At the HSE06-D3(BJ)//r2SCAN+rVV10 with a ωB97M-V cluster correction level, the reaction O-H* + Ti(OEt)4 → O-Ti(OEt)3* + EtOH (first ligand exchange) on α-cristobalite SiO2(101) surface with 4.9 single silanol groups/nm² (periodic cell with a 1.63 nm² cross section) (remark: r2SCAN+rVV10 missed its lab check on barriers) shows an activation barrier (from the adsorbed state) of 0.28 eV, a transition-state energy (relative to the separated reactants) of -1.22 eV, a reverse barrier (from the adsorbed products) of 0.58 eV and an overall barrier (largest rise from any state to a later one, desorption included) of 0.72 eV.